Simulation summary

DFT (r2SCAN) gives Cd<sub>7</sub>B<sub>4</sub>O<sub>12</sub> [P2<sub>1</sub>/c, monoclinic] a bulk modulus B<sub>0</sub> of 93 GPa. DFT (r2SCAN) predicts that Nb<sub>4</sub>Ta<sub>3</sub>C<sub>7</sub> [P6<sub>3</sub>/m, hexagonal] has a bulk modulus B<sub>0</sub> of 322 GPa. DFT (r2SCAN) predicts that Cs<sub>3</sub>KNa<sub>8</sub>B<sub>4</sub>O<sub>12</sub> [Pmm2, orthorhombic] has a bulk modulus B<sub>0</sub> of 54 GPa. r2SCAN+rVV10 predicts that ScInSe2 [R-3m] has a bulk modulus B<sub>0</sub> of 48 GPa. r2SCAN+rVV10 gives SnTe [P213] a bulk modulus B<sub>0</sub> of 22 GPa. In experiments on SnTe (cubic, Fm-3m), the bulk modulus is 43.5 GPa (300 K). DFT (r2SCAN) predicts that Ti2TaC3 [P4/nmm] has a bulk modulus B<sub>0</sub> of 286 GPa. r2SCAN+U predicts that CaTi2O4-type Cr<sub>2</sub>FeO<sub>4</sub> has a bulk modulus B<sub>0</sub> of 210 GPa. When Cr2FeO4 (phase not stated) is measured, the bulk modulus is 203.3 GPa (293 K, cubic, from single-crystal elastic constants). r2SCAN+rVV10 predicts that HgIn<sub>2</sub>P<sub>4</sub>S<sub>12</sub> [P2, monoclinic] has a bulk modulus B<sub>0</sub> of 28 GPa. DFT (r2SCAN) gives AlFe<sub>4</sub>Si<sub>3</sub> [R3, rhombohedral] a bulk modulus B<sub>0</sub> of 179 GPa. DFT (r2SCAN) predicts that Ti<sub>3</sub>Ba<sub>6</sub>Te<sub>2</sub>O<sub>18</sub> [Imm2, orthorhombic] has a bulk modulus B<sub>0</sub> of 83 GPa. r2SCAN+rVV10 gives WAg<sub>4</sub>S<sub>5</sub> [I-4, tetragonal] a bulk modulus B<sub>0</sub> of 36 GPa. DFT (r2SCAN) gives SnCdRh [P4/nmm, tetragonal] a bulk modulus B<sub>0</sub> of 97 GPa.